Calculated properties

Crystal; Symmetry; Case; Method; Remark; Result
GeSi6C6Sn; Cm; -; r²SCAN; -; "unit-cell parameter a 14.31 Å; lattice parameter b 3.216 Å; length of lattice vector c 8.038 Å"
Mg3Y3AuAgCu; P3; neutral Au-on-Y antisite, 27 atoms per supercell; r²SCAN; -; "average outward displacement of the defect's nearest neighbors -0.062 Å; maximum displacement of a host atom from its unrelaxed position 0.279 Å"
Ga2Al3PAs4; R3m; (11-20) surface, d_slab = 8.0 Å; r²SCAN; -; valence band maximum below the vacuum level 5.55 eV
Pd7Al3; P-1; -; BEEF-vdW; -; N(E) within ~0.4 eV of E_F 0.306 states/eV per atom
RhSi2; C2/m; Pt substituting for Rh, 1 in 12; SOGGA11; doubtful: it includes the strain energy of another functional's geometry; substitution energy 0.06 eV
TaW3MoN5; P3m1; neutral interstitial O atom, 40 atoms per supercell; PBEsol; -; N(E) within ~0.4 eV of E_F 0.432 states/eV per atom
Ta2MnAu9; P4/mmm; -; r²SCAN; -; volume 17.6 Å³/atom
HfTa2Al2; -; (100) film, about 11 Å thick (on the ordered crystal's own axes); HSE06; -; theoretical band gap 0.00 eV